{"compound": "hydroxylated monoclinic ZrO2(001), with 7.5 bridging OH per nm², after replacing 1.9 OH per nm² by Cl", "system": "surface unit cell of 1.07 nm²", "method": "r2SCAN+rVV10", "remark": "from a provisional projection", "mean Cl-Zr ICOHP for added Cl bonded to 2 Zr [eV]": -2.75, "average covalent bond order ICOBI between Cl and Zr for newly added Cl bonded to 2 Zr": 0.44}